DFT results

Formula & Space group & System & Method & Result \\
\hline
Cs$_{3}$InS$_{3}$ (cesium indium sulfide) & C2/m & (1 1 $\bar{1}$) slab & r2SCAN+rVV10 & VBM depth below vacuum 3.91 eV \\
ordered Ge$_{0.625}$Si$_{0.375}$ & P$\bar{4}$3m & - & r2SCANh & calculated band gap E$_{g}$ 1.07 eV \\